Simulation summary

| crystal | space group | case | method | remark | WF [eV] | measured |
|---|---|---|---|---|---|---|
| body-centered tetragonal elemental tin | I4/mmm | (101) surface, thickness t = 12.8 Å | r²SCAN+SOC | - | 4.13 | Sn (A5, I41/amd): work function 4.31 eV (photoelectric) |
| HfNb6Mo2 | - | (001) slab, thickness ≈ 9 Å, indices referred to the ordered cell, Ti substituted for the outermost Nb | MS-B86bl | - | 3.24 | - |
| LaCu2SnSb | P4/nmm | (110) surface, thickness t = 8.8 Å | BEEF-vdW | doubtful: the cells may differ in a second way, such as a distortion that only some of them made, so their differences needn't come from the stated change | 3.99 | - |
| Ba3In2Ge4 | C2/m | (110) surface, 8.4 Å film | DFT-LDA | - | 2.94 | - |
| Mg4La2PtAg | Amm2 | (110) surface, 7.8 Å film | SCAN+rVV10 | - | 3.56 | - |
| BaPd2Ge | P63/mmc | (11-20) surface, thickness t = 6.6 Å | vdW-DF3-opt1 | - | 3.32 | - |
| Ag3Al4 | R-3m | (11-20) surface, 5.9 Å film | DFT (PBEsol) | doubtful: the cells may differ in a second way, such as a distortion that only some of them made, so their differences needn't come from the stated change | 4.41 | - |
| YAuSi | P-62m | (10-10) surface, thickness t = 18.0 Å | r²SCAN+rVV10+SOC | - | 3.05 | - |
| TaCo4Ga3 | I4/mmm | (100) surface, thickness t = 10.2 Å | r2SCAN meta-GGA | - | 4.66 | - |
| MoPt5Cu4 | P4/mmm | (110) surface, 3.9 Å film | vdW-DF2 | - | 5.58 | - |
| PdAu4In | - | (100) slab, thickness ≈ 9 Å, indices referred to the ordered cell, Cu substituted for the outermost Au | HSE06 hybrid DFT | - | 4.45 | - |
| Co2CuAl3 | P4/mmm | (101) surface, thickness t = 8.1 Å | MS1 | doubtful: the cells may be in different spin or electronic states, so their differences needn't come from the stated change | 4.30 | - |
| Sr5Si4 | C2/m | (010) surface, thickness t = 7.2 Å | DFT (PBEsol) | - | 3.14 | - |
| Hf2Mn3Ge | P63/mmc | (10-10) surface, thickness t = 4.3 Å | DFT (PBEsol) | - | 3.98 | - |
| HfZrAsP | P-3m1 | (11-20) surface, thickness t = 5.5 Å | r2SCAN meta-GGA | - | 4.03 | - |
| Ca4Sb2N | I4/mmm | (100) surface, thickness t = 4.7 Å | HSE06 hybrid DFT | - | 4.09 | - |
| Sr5Ga2 | C2/c | (001) surface, thickness t = 8.1 Å | DFT (PBEsol) | - | 2.77 | - |
| AuAg5 | P4/mmm | (110) surface, thickness t = 6.1 Å | DFT (PBEsol) | - | 4.56 | - |
| CaTcF6 | Fm-3m | (001) surface, thickness t = 8.3 Å | DFT (PBEsol) | - | 5.48 | - |
| Ca3Mg2Zn2 | - | (100) film, about 11 Å thick (on the ordered crystal's own axes), with Al for the outermost Mg | HSE06 hybrid DFT | - | 3.42 | - |
| SrCo2Ga2 | - | (100) slab, approximately 10 Å thick, with Al on the outermost Ga sites | DFT (PBEsol) | - | 3.36 | - |
| PtAg2 | P2/m | (100) surface, thickness t = 13.8 Å | r2SCAN meta-GGA | - | 4.76 | - |
| BiTeS2O | P4/nmm | (101) surface, thickness t = 11.3 Å | r²SCAN-L | - | 4.70 | - |
| LaSc5Al4 | P4/mmm | (101) surface, thickness t = 13.2 Å | DFT (PBEsol) | - | 3.61 | - |